Calculated properties

## LaPd2B2C (space group I4/mmm)
DFT-r2SCAN results
interband contribution to ε2 at 0.5 eV: 28
interband contribution to ε2 at 0.75 eV: 19
interband contribution to ε2 at 1 eV: 8.1
interband contribution to ε2 at 1.25 eV: 5.7
interband contribution to ε2 at 1.5 eV: 5.8
interband contribution to ε2 at 2 eV: 12

## La2 Rh4 Sb3 Te1 (space group P-4m2)
DFT-r2SCAN results
cell volume per atom: 22.0 A^3/atom

## C6 Nb1 Sc3 Ta2 (space group C2/m)
DFT-r2SCAN results
elastic stiffness C11: 495 GPa
elastic stiffness C12: 117 GPa
elastic stiffness C13: 119 GPa
elastic stiffness C22: 496 GPa
elastic stiffness C23: 120 GPa
elastic stiffness C33: 465 GPa

## At1 Ga1 S1 (space group P21/c)
r2SCAN+rVV10 results
cell volume per atom: 30.1 A^3/atom

## FeV3O8 (space group Cm)
r2SCAN+U results
elastic stiffness C44: 49.8 GPa
elastic stiffness C55: 55.6 GPa
elastic stiffness C66: 55.4 GPa
elastic stiffness C15: 2.7 GPa
elastic stiffness C25: -2.8 GPa
elastic stiffness C35: 15.3 GPa

## F8 K1 Na2 Zr1 (space group P2/m)
DFT-HSE06 results
maximum absolute local magnetic moment on F (atomic-sphere integration): 0.48 μ_B

## Au2 Ba1 Bi2 (space group P4/nmm)
r2SCAN+rVV10 results
average atomic basin volume of barium from Bader analysis: 28.5 Å3
average atomic basin volume of gold from Bader analysis: 27.9 Å3
average atomic basin volume of bismuth from Bader analysis: 29.2 Å3

## YNiAl4Ge2 (space group R-3m)
DFT-r2SCAN results
remark: metallic, and in good metals electrons carry most of the heat
electronic thermal conductivity from the Wiedemann–Franz law at 300 K: 48 W/m-K
bulk-to-shear modulus ratio: 1.43
longitudinal elastic wave velocity (vl): 6.37 km/s
shear wave velocity: 3.83 km/s
average sound velocity: 4.23 km/s
ΘD: 477 K
minimum lattice thermal conductivity: 1.1 W/m-K

## Mg7(HAsO4)4(AsO4)2 (space group P-1)
DFT-r2SCAN results
number of electrons in occupied 1s states per H atom: 0.4
barycentre of the filled part of the H 1s band referenced to the valence band edge Ev: -6.76 eV
number of electrons in occupied 4s states per As atom: 0.5
barycentre of the filled part of the As 4s band referenced to the valence band edge Ev: -8.51 eV
number of electrons in occupied 4p states per As atom: 1.2
barycentre of the filled part of the As 4p band referenced to the valence band edge Ev: -4.64 eV

## Ag1 Bi1 Zr6 (space group Fmmm)
DFT-r2SCAN results
unscreened free-carrier plasma energy ħω_p: 3.20 eV
minimum unscreened plasma energy over polarizations: 2.21 eV
energy of the lowest-lying plasmon: 16.07 eV
solar-weighted absorptance of an optically thick sample: 42 %
visible transmittance T_vis at a film thickness of 10 nm: 24 %
hyperbolic bandwidth: 0.00 eV

## Ta2 W1 (space group Cmcm)
DFT-r2SCAN results
average atomic basin volume of tantalum from Bader analysis: 16.1 Å3
average atomic basin volume of tungsten from Bader analysis: 19.5 Å3

## As1 P2 Y3 (space group I4/mmm)
DFT-r2SCAN results
yttrium 4d density of states at the Fermi energy per eV per yttrium atom: 0.074
arsenic 4s density of states at the Fermi energy per eV per arsenic atom: 0.00
arsenic 4p density of states at the Fermi energy per eV per arsenic atom: 0.087
phosphorus 3p density of states at the Fermi energy per eV per phosphorus atom: 0.066

## Sc2 Se6 Tl3 U1 (space group C2/m)
r2SCAN+rVV10 results
electron effective mass along the b axis: 0.82 m_0
electron effective mass in a direction tilted 2 degrees from the a axis: 0.95 m_0
electron effective mass at 2° from c*: 11 m_0

## Tc(CO)3(OH)·H2O (space group I-4)
r2SCAN+rVV10 results
me*: 2.50 m_0

## NaSmP4O12 (space group P21/c)
DFT-r2SCAN results
bulk-to-shear modulus ratio: 1.45
longitudinal elastic wave velocity (vl): 5.38 km/s
shear wave velocity: 3.22 km/s
average sound velocity: 3.57 km/s
ΘD: 453 K
minimum lattice thermal conductivity: 1.2 W/m-K

## Mn9Fe2N8 (space group C2/m)
DFT-r2SCAN results
dNN(Fe–N): 1.96 angstrom
dNN(Mn–N): 1.98 angstrom

## Ga2 In1 Mo1 O6 (space group C2/c)
r2SCAN+U results
average atomic basin volume of indium from Bader analysis: 11.4 Å3
average atomic basin volume of gallium from Bader analysis: 8.8 Å3
average atomic basin volume of molybdenum from Bader analysis: 12.6 Å3
average atomic basin volume of oxygen from Bader analysis: 13.3 Å3

## Co1 Li4 O6 Sn1 (space group C2)
r2SCAN+U results
asymptotic Curie temperature: -3.6 K

## ScCu6Ga4 (space group P-6m2)
DFT-r2SCAN results
number of electrons in occupied 4p states per Ga atom: 2.7
centroid of the occupied Ga 4p PDOS (EF = 0): -3.48 eV

## Nd1 Ni2 Sb2 (space group I4/mmm)
DFT-r2SCAN results
reflectivity at 450 nm: 41 %
reflectivity at 550 nm: 49 %
reflectivity at 633 nm: 52 %
reflectivity at 650 nm: 52 %

## calcium thorium phosphate (CaTh(PO4)2) (space group P-1)
r2SCAN shifted to the HSE06 gap results
refractive index at 25° from [001] at a wavelength of 589 nm: 1.75
refractive index at 589 nm in a direction 29° from the b axis: 1.77
na(589 nm): 1.79
experiment: CaTh(PO4)2 (brabantite, P21/c): refractive index = 1.78 (single crystal, at 589 nm)

## Ca1 Ge4 La1 Ni4 (space group P4/mmm)
DFT-r2SCAN results
bare plasma frequency ωpl: 4.46 eV
Fermi-surface rms average of vF: 4.07 ×10⁵ m/s
interconnect figure of merit ρλ: 11.5 ×10⁻¹⁶ Ω m²
smallest principal plasma frequency: 4.44 eV
largest intraband plasma frequency: 4.46 eV
ρλ product along the best axis: 10.7 ×10⁻¹⁶ Ω m²

## Na4IrSbO6 (space group C2)
DFT-HSE06 results
calculated direct band gap: 3.04 eV
calculated E_gap with SO coupling: 2.56 eV
calculated SOC-corrected minimum direct gap: 2.79 eV

## Au5 Mn2 (space group C2/m)
DFT-r2SCAN results
net magnetic moment μ: 0.00 μB/atom